{"formula": "substitutional Al at a site 2.1 Å below the Ru(0001) surface", "xc": "rev-vdW-DF2", "height of Al above the clean surface's top atoms [Å]": -2.07, "displacement of Al from the lattice site [Å]": 0.01, "distance from Al to the nearest Ru [Å]": 2.60, "Bader charge of Al [e]": 1.94, "largest displacement of a host atom [Å]": 0.03}
{"formula": "Al in place of one Rh atom 2.3 Å below the Al/Rh-terminated RhAl(110) surface", "xc": "rev-vdW-DF2", "height of Al above the clean surface's top atoms [Å]": -1.92, "displacement of Al from the lattice site [Å]": 0.33, "distance from Al to the nearest Rh [Å]": 2.59, "distance from Al to the nearest Al [Å]": 2.68, "Bader charge of Al [e]": 1.14, "largest displacement of a host atom [Å]": 0.37}
{"formula": "Al in place of one Si atom 1.6 Å below the Ni/Si-terminated NiSi(010) surface", "case": "axes b < a < c", "xc": "rev-vdW-DF2", "height of Al above the clean surface's top atoms [Å]": -1.63, "displacement of Al from the lattice site [Å]": 0.10, "distance from Al to the nearest Ni [Å]": 2.34, "distance from Al to the nearest Si [Å]": 2.64, "Bader charge of Al [e]": 1.81, "largest displacement of a host atom [Å]": 0.17}
{"formula": "Al in place of one Sc atom 0.2 Å below the Al/Sc-terminated Al3Sc(111) surface", "xc": "rev-vdW-DF2", "height of Al above the clean surface's top atoms [Å]": 0.07, "displacement of Al from the lattice site [Å]": 0.31, "distance from Al to the nearest Al [Å]": 2.87, "Bader charge of Al [e]": 0.10, "largest displacement of a host atom [Å]": 0.09}
{"formula": "Al in place of one Pd atom 4.5 Å below the Pd(111) surface", "xc": "rev-vdW-DF2", "height of Al above the clean surface's top atoms [Å]": -4.51, "displacement of Al from the lattice site [Å]": 0.00, "distance from Al to the nearest Pd [Å]": 2.71, "Bader charge of Al [e]": 1.83, "largest displacement of a host atom [Å]": 0.05}
{"formula": "substitutional Al at a site 3.7 Å below the Rh(100) surface", "xc": "rev-vdW-DF2", "height of Al above the clean surface's top atoms [Å]": -3.75, "displacement of Al from the lattice site [Å]": 0.02, "distance from Al to the nearest Rh [Å]": 2.68, "Bader charge of Al [e]": 1.91, "largest displacement of a host atom [Å]": 0.02}
{"formula": "Al in place of one Ni atom 2.1 Å below the Al/Ni-terminated NiAl(110) surface", "xc": "rev-vdW-DF2", "height of Al above the clean surface's top atoms [Å]": -1.91, "displacement of Al from the lattice site [Å]": 0.23, "distance from Al to the nearest Ni [Å]": 2.58, "distance from Al to the nearest Al [Å]": 2.60, "Bader charge of Al [e]": 0.49, "largest displacement of a host atom [Å]": 0.30}
{"formula": "substitutional Al at a site 5.2 Å below the Mo(111) surface", "xc": "rev-vdW-DF2", "height of Al above the clean surface's top atoms [Å]": -5.14, "displacement of Al from the lattice site [Å]": 0.05, "distance from Al to the nearest Mo [Å]": 2.69, "Bader charge of Al [e]": 0.95, "largest displacement of a host atom [Å]": 0.04}
{"formula": "Al in place of one Si atom 0.6 Å below the Si-terminated hexagonal MoSi2(10-11) surface", "xc": "rev-vdW-DF2", "height of Al above the clean surface's top atoms [Å]": -0.43, "displacement of Al from the lattice site [Å]": 0.15, "distance from Al to the nearest Si [Å]": 2.58, "distance from Al to the nearest Mo [Å]": 2.68, "Bader charge of Al [e]": 1.07, "largest displacement of a host atom [Å]": 0.06}
{"formula": "Al in place of one Si atom in the top plane of the Co/Si-terminated CoSi(100) surface", "xc": "rev-vdW-DF2", "height of Al above the clean surface's top atoms [Å]": 0.14, "displacement of Al from the lattice site [Å]": 0.14, "distance from Al to the nearest Co [Å]": 2.42, "distance from Al to the nearest Si [Å]": 2.65, "Bader charge of Al [e]": 1.48, "largest displacement of a host atom [Å]": 0.09}
{"formula": "Si-terminated PtSi(011) with one Si atom in the surface plane replaced by Al", "case": "axes b < a < c", "xc": "rev-vdW-DF2", "height of Al above the clean surface's top atoms [Å]": -0.06, "displacement of Al from the lattice site [Å]": 0.07, "distance from Al to the nearest Pt [Å]": 2.50, "distance from Al to the nearest Si [Å]": 2.72, "Bader charge of Al [e]": 1.59, "largest displacement of a host atom [Å]": 0.04}
{"formula": "substitutional Al at a site 2.5 Å below the Cu(110) surface", "xc": "rev-vdW-DF2", "height of Al above the clean surface's top atoms [Å]": -2.46, "displacement of Al from the lattice site [Å]": 0.01, "distance from Al to the nearest Cu [Å]": 2.48, "Bader charge of Al [e]": 1.57, "largest displacement of a host atom [Å]": 0.03}
{"formula": "Si-terminated ZrSi2(021) with one Si atom in the surface plane replaced by Al", "case": "axes c < a < b", "xc": "rev-vdW-DF2", "height of Al above the clean surface's top atoms [Å]": 0.27, "displacement of Al from the lattice site [Å]": 0.27, "distance from Al to the nearest Si [Å]": 2.51, "distance from Al to the nearest Zr [Å]": 2.91, "Bader charge of Al [e]": 0.08, "largest displacement of a host atom [Å]": 0.11}
{"formula": "substitutional Al at a site 4.4 Å below the W(110) surface", "xc": "rev-vdW-DF2", "height of Al above the clean surface's top atoms [Å]": -4.45, "displacement of Al from the lattice site [Å]": 0.03, "distance from Al to the nearest W [Å]": 2.75, "Bader charge of Al [e]": 1.40, "largest displacement of a host atom [Å]": 0.05}
{"formula": "substitutional Al on one Si site 2.7 Å below the Si-terminated IrSi(011) surface", "case": "axes b < a < c", "xc": "rev-vdW-DF2", "height of Al above the clean surface's top atoms [Å]": -2.57, "displacement of Al from the lattice site [Å]": 0.14, "distance from Al to the nearest Ir [Å]": 2.45, "distance from Al to the nearest Si [Å]": 2.78, "Bader charge of Al [e]": 2.04, "largest displacement of a host atom [Å]": 0.19}
{"formula": "Al-terminated Al3Ti(110) with one Ti atom replaced by Al at a depth of 1.3 Å", "xc": "rev-vdW-DF2", "height of Al above the clean surface's top atoms [Å]": -0.90, "displacement of Al from the lattice site [Å]": 0.36, "distance from Al to the nearest Al [Å]": 2.74, "Bader charge of Al [e]": 0.02, "largest displacement of a host atom [Å]": 0.19}
{"formula": "substitutional Al at a site 2.2 Å below the Ta(110) surface", "xc": "rev-vdW-DF2", "height of Al above the clean surface's top atoms [Å]": -2.28, "displacement of Al from the lattice site [Å]": 0.04, "distance from Al to the nearest Ta [Å]": 2.82, "Bader charge of Al [e]": 0.25, "largest displacement of a host atom [Å]": 0.05}
{"formula": "Al in place of one Ru atom 4.2 Å below the Al/Ru-terminated RuAl(110) surface", "xc": "rev-vdW-DF2", "height of Al above the clean surface's top atoms [Å]": -4.14, "displacement of Al from the lattice site [Å]": 0.08, "distance from Al to the nearest Al [Å]": 2.69, "distance from Al to the nearest Ru [Å]": 2.81, "Bader charge of Al [e]": 0.76, "largest displacement of a host atom [Å]": 0.18}
{"formula": "aluminum incorporated substitutionally at one lattice site 2.0 Å into ferromagnetic nickel from its (111) surface", "xc": "rev-vdW-DF2", "height of Al above the clean surface's top atoms [Å]": -1.97, "displacement of Al from the lattice site [Å]": 0.02, "distance from Al to the nearest Ni [Å]": 2.47, "Bader charge of Al [e]": 1.97, "change in the slab's magnetic moment [μB]": -2.6, "largest displacement of a host atom [Å]": 0.04}
{"formula": "Al_Mo in Mo3Si(110) (Si-terminated, site depth 0.6 Å)", "xc": "rev-vdW-DF2", "height of Al above the clean surface's top atoms [Å]": -0.53, "displacement of Al from the lattice site [Å]": 0.14, "distance from Al to the nearest Si [Å]": 2.62, "distance from Al to the nearest Mo [Å]": 2.64, "Bader charge of Al [e]": 1.42, "largest displacement of a host atom [Å]": 0.06}
{"formula": "Al incorporated at one Si lattice site in the surface plane of CoSi2(110) with mixed Co–Si termination", "xc": "rev-vdW-DF2", "height of Al above the clean surface's top atoms [Å]": 0.05, "displacement of Al from the lattice site [Å]": 0.09, "distance from Al to the nearest Co [Å]": 2.39, "distance from Al to the nearest Si [Å]": 2.65, "Bader charge of Al [e]": 1.50, "largest displacement of a host atom [Å]": 0.11}